{"compound": "MgNi4O8", "space_group": "R-3m", "method": "r²SCAN+U, with HSE06's ε∞", "static dielectric constant κ": 10.1}
{"compound": "CaCu2O2", "space_group": "Pnma, orthorhombic", "method": "HSE06", "calculated minimum vertical gap between the valence and conduction bands [eV]": 2.95}